tetragonal Ca$_5$Sr$_4$Ba$_4$ (space group I4/m), (100) surface, film 22.2 angstroms in thickness / HSE / calculated band-gap energy: 0.00 eV
orthorhombic Al$_5$Ru$_6$Ta (space group Cmmm), neutral V$_{\mathrm{Ru}}$ center (next to 6 Al, 6 Ru and 2 Ta), 36-atom supercell, referenced to the pure elements / r²SCAN+SOC (remark: doubtful: it includes the strain energy of another functional's geometry) / formation enthalpy: 2.15 eV
hexagonal GaInO$_3$ (space group P6$_3$/mmc), Re$_{\mathrm{Ga}}$ center, 1/6 substitution / DSH (remark: doubtful) / calculated widest DOS gap near the Fermi level E$_F$: 1.433 eV / total spin magnetic moment of the cell: 3.998 Bohr magnetons [measured: undoped GaInO3 (β-Ga2O3 type, C2/m): band gap = 3.3 eV (approximate)]
rhombohedral Pt$_6$Ba$_2$BSb (space group R$\bar{3}$m), neutral V$_{\mathrm{Pt}}$ center, 30-atom supercell, referenced to the pure elements / MACE-MPA-0 (machine-learned potential) / formation enthalpy: 0.41 eV
tetragonal Sn$_6$Ni$_4$Ca (space group I$\bar{4}$2m), (001) surface, film 9.4 angstroms in thickness / r²SCAN+rVV10 / workfunction: 4.59 eV
triclinic Bi$_2$ZnF$_{12}$ (space group P$\bar{1}$), nanosheet, thickness 1 layer / r²SCAN+D3(BJ) / ionization potential: 10.90 eV
monoclinic WTa$_{10}$ (space group C2/m), (001) surface, film 6.2 angstroms in thickness / r²SCAN / surface formation energy: 3.03 J m⁻²
suredaite (SnPbS$_3$), (010) surface, film 7.8 angstroms in thickness / HISS / ionization potential: 6.95 eV
rhombohedral AlLaO$_3$, Nb$_{\mathrm{Al}}$ center, 1/8 substitution / HSE / calculated widest DOS gap near the Fermi level E$_F$: 3.630 eV / calculated occupied-unoccupied gap: 1.460 eV / total spin magnetic moment of the cell: 2 Bohr magnetons / maximum atom-resolved spin moment: 1.339 Bohr magnetons [measured: undoped AlLaO3 (perovskite, R-3c): band gap = 5.6 eV]
monoclinic Mo$_8$WNb$_2$ (space group C2/m), (001) surface, film 13.6 angstroms in thickness / r²SCAN+SOC / calculated band-gap energy: 0.00 eV
triclinic FeMn$_5$ (space group P1) / vdW-DF-cx / electronic density of states near the Fermi level (within about 0.4 eV): 1.298 states/eV per atom
monoclinic Mo$_3$Ta$_3$CN$_5$ (space group P2) / HSE / formation energy per atom: -0.76 eV atom⁻¹
tetragonal IrLi$_4$O$_4$ (space group I4/m), (101) surface, film 9.8 angstroms in thickness / GGA-PBEsol (remark: not the ground state; doubtful: two programs disagree under PBEsol) / surface formation energy: 0.52 J m⁻²
hexagonal Ni$_3$CoNb$_2$ (space group P6$_3$/mmc), Ru$_{\mathrm{Co}}$ center, 1/6 substitution / r²SCAN+rVV10 (remark: doubtful) / total spin magnetic moment of the cell: 15.25 Bohr magnetons
rhombohedral WCrN$_2$ (space group R3m), (11$\bar{2}$0) surface, film 7.1 angstroms in thickness / vdW-DF-cx (remark: not the ground state) / electronic density of states near the Fermi level (within about 0.2 eV): 0.625 states/eV per atom / spin polarization near the Fermi level: 16.06 % / maximum atom-resolved spin moment: 3.435 Bohr magnetons
Ti3VC2N2 (space group Cm), neutral N vacancy (next to 5 Ti and 1 V), 32-atom cell / HSE / electronic density of states near the Fermi level (within about 0.4 eV): 0.317 states/eV per atom
orthorhombic Cu$_2$SiTe$_3$ (space group Fdd2), (010) surface, film 18.7 angstroms in thickness / HSE / EA: 4.93 eV
Au6CuIn2 (space group P42/mnm) / HSE / electronic density of states near the Fermi level (within about 0.4 eV): 0.206 states/eV per atom
tetragonal Mn$_3$NbTi$_2$ (space group P4/mmm), neutral Nb$_{\mathrm{Mn}}$ center (next to 8 Ti), 24-atom supercell, referenced to the pure elements / SevenNet-l3i5 (machine-learned potential) / formation enthalpy: 1.38 eV
tetragonal V$_2$ZrB$_2$ (space group I4/mmm), (100) surface, film 8.5 angstroms in thickness / mBEEF / electronic density of states near the Fermi level (within about 0.2 eV): 0.810 states/eV per atom
tetragonal Al$_5$CuCo$_4$ (space group P4/mmm), (110) surface, film 8.0 angstroms in thickness / GGA-PBEsol / workfunction: 4.90 eV
MgYPt4Al2, (11-20) film, about 9 Å thick (on the ordered crystal's own axes), with Cd for the outermost Mg / HISS / workfunction: 4.50 eV
tetragonal HfGeO$_4$ (space group I4$_1$/a), Re$_{\mathrm{Hf}}$ center, 1/10 substitution / vdW-DF / total spin magnetic moment of the cell: 1 Bohr magnetons / maximum atom-resolved spin moment: 0.732 Bohr magnetons
trigonal Al$_4$In$_2$As$_3$Sb$_3$ (space group P3m1), Te$_{\mathrm{Sb}}$ center (site 3 of 3), 1/12 substitution / MACE-MPA-0+D3(BJ) (machine-learned potential) / ΔE$_{sub}$: -0.47 eV
tetragonal Mo$_4$V$_3$ (space group I4/mmm), (100) surface, film 6.1 angstroms in thickness / r²SCAN+SOC / workfunction: 3.97 eV
WCo4Al (space group P-3m1) / BLYP+SOC / magnetization M: 0.66 μB/atom
rhombohedral Sc$_6$TeO$_{12}$ (space group R$\bar{3}$), (10$\bar{1}$1) surface, film 11.8 angstroms in thickness / TM / ionization potential: 6.17 eV
Ir2CoZn, (110) film, about 8 Å thick, with Fe for the outermost Co / HSE / workfunction: 4.98 eV
4Hb-TaSe$_2$, In$_{\mathrm{Ta}}$ center (site 1 of 2), 1/16 substitution / rVV10 (remark: doubtful: the cells may differ in a second way, such as a distortion that only some of them made, so their differences needn't come from the stated change) / ΔE$_{sub}$: 2.02 eV
monoclinic Al$_8$PNAs$_2$Bi$_2$Sb$_2$ (space group Pm) / PET-OMAD-S (machine-learned potential) / VRH shear modulus G: 22.25 GPa / polycrystalline Young's modulus (Hill): 56.25 GPa / maximum zone-centre vibrational frequency of the computational cell: 714.7 1/cm / Poisson's ratio ν$_H$ in the Hill approximation: 0.264 / longitudinal sound velocity v$_l$ (polycrystalline): 3.938 km/s / shear sound speed (polycrystalline): 2.230 km/s
trigonal SnB$_2$O$_3$F$_2$ (space group P31m) / rVV10 / formation energy per atom: -2.48 eV atom⁻¹
cubic ordered Hf$_{0.75}$Zr$_{0.25}$C (space group Pm$\bar{3}$m), neutral V$_{\mathrm{Hf}}$ center, 32-atom supercell, referenced to the pure elements / GGA-PBEsol (remark: doubtful: the cell's symmetry or starting geometry may have kept it from a lower structure) / formation enthalpy: 9.45 eV